DFT results

With r²SCAN + spin-orbit coupling, we obtain for C22H30N12O8Zn (space group No. 2) a spin splitting of the valence band of 0.00 meV, a valence-band spin-splitting constant of 0.00 eV Å, a conduction-band spin splitting Δc of 0.00 meV and a spin-splitting parameter α of the conduction band of 0.00 eV Å. Calculations on Rb2HfIBr5 (space group No. 107) with r²SCAN + spin-orbit coupling yield a spin splitting of the valence band of 0.00 meV, a conduction-band spin-orbit splitting ΔSO of 0.29 eV and a conduction-band spin splitting Δc of 0.00 meV. With r²SCAN + spin-orbit coupling, we obtain for C14H8N2O2 (space group No. 14) a spin splitting of the valence band of 0.00 meV, a valence-band spin-splitting constant of 0.00 eV Å, a conduction-band spin splitting Δc of 0.00 meV and a spin-splitting parameter α of the conduction band of 0.00 eV Å. Calculations on the calcium selenide CaSe2 (space group No. 140) with r²SCAN + spin-orbit coupling yield a spin splitting of the valence band of 0.00 meV, a valence-band spin-splitting constant of 0.00 eV Å, a conduction-band spin splitting Δc of 0.00 meV and a spin-splitting parameter α of the conduction band of 0.00 eV Å. Calculations on MgGa2TeSe6 (space group No. 15) with r²SCAN + spin-orbit coupling yield a spin splitting of the valence band of 0.00 meV, a valence-band spin-splitting constant of 0.00 eV Å, a conduction-band spin splitting Δc of 0.00 meV and a spin-splitting parameter α of the conduction band of 0.00 eV Å. Calculations on CsSb2F7 (space group No. 15) with r²SCAN + spin-orbit coupling yield a spin splitting of the valence band of 0.00 meV, a valence-band spin-splitting constant of 0.00 eV Å, a conduction-band spin splitting Δc of 0.00 meV and a spin-splitting parameter α of the conduction band of 0.00 eV Å. Calculations on the strontium indium selenide Sr2InSe4 (space group No. 2) with r²SCAN + spin-orbit coupling yield a spin splitting of the valence band of 0.00 meV, a valence-band spin-splitting constant of 0.00 eV Å, a conduction-band spin splitting Δc of 0.00 meV and a spin-splitting parameter α of the conduction band of 0.00 eV Å. With r²SCAN + spin-orbit coupling, we obtain for Cs4Ge(P2S6)2 (space group C2/c) a spin splitting of the valence band of 0.00 meV, a valence-band spin-splitting constant of 0.00 eV Å, a conduction-band spin splitting Δc of 0.00 meV and a spin-splitting parameter α of the conduction band of 0.00 eV Å. With r²SCAN + spin-orbit coupling, we obtain for Cs2PdCl2F2 (space group No. 65) a spin splitting of the valence band of 0.00 meV, a valence-band spin-splitting constant of 0.00 eV Å, a conduction-band spin splitting Δc of 0.00 meV and a spin-splitting parameter α of the conduction band of 0.00 eV Å. With r²SCAN + spin-orbit coupling, we obtain for the barium calcium telluride BaCaTe2 (space group No. 194) a spin splitting of the valence band of 0.00 meV, a valence-band spin-splitting constant of 0.00 eV Å, a conduction-band spin splitting Δc of 0.00 meV and a spin-splitting parameter α of the conduction band of 0.00 eV Å. With r²SCAN + spin-orbit coupling, we obtain for C12H10O2S2 (space group No. 14) a spin splitting of the valence band of 0.00 meV, a valence-band spin-splitting constant of 0.00 eV Å, a conduction-band spin splitting Δc of 0.00 meV and a spin-splitting parameter α of the conduction band of 0.00 eV Å. Calculations on AgSnSbSe3 (space group No. 11) with r²SCAN + spin-orbit coupling yield a spin splitting of the valence band of 0.00 meV, a valence-band spin-splitting constant of 0.00 eV Å, a conduction-band spin splitting Δc of 0.00 meV and a spin-splitting parameter α of the conduction band of 0.00 eV Å. Calculations on Sb3AsTe6 (space group No. 11) with r²SCAN + spin-orbit coupling yield a spin splitting of the valence band of 0.00 meV, a valence-band spin-splitting constant of 0.00 eV Å, a conduction-band spin splitting Δc of 0.00 meV and a spin-splitting parameter α of the conduction band of 0.00 eV Å. Calculations on the rubidium actinium zirconium sulfide Rb2Ac2ZrS6 (space group No. 12) with r²SCAN + spin-orbit coupling yield a spin splitting of the valence band of 0.00 meV, a valence-band spin-splitting constant of 0.00 eV Å, a conduction-band spin splitting Δc of 0.00 meV and a spin-splitting parameter α of the conduction band of 0.00 eV Å. With r²SCAN + spin-orbit coupling, we obtain for C24H26N2O2Si2 (space group P-1) a spin splitting of the valence band of 0.00 meV, a valence-band spin-splitting constant of 0.00 eV Å, a conduction-band spin splitting Δc of 0.00 meV and a spin-splitting parameter α of the conduction band of 0.00 eV Å. With r²SCAN + spin-orbit coupling, we obtain for the strontium tin selenide Sr2SnSe4 (space group No. 14) a spin splitting of the valence band of 0.00 meV, a valence-band spin-splitting constant of 0.00 eV Å, a conduction-band spin splitting Δc of 0.00 meV and a spin-splitting parameter α of the conduction band of 0.00 eV Å.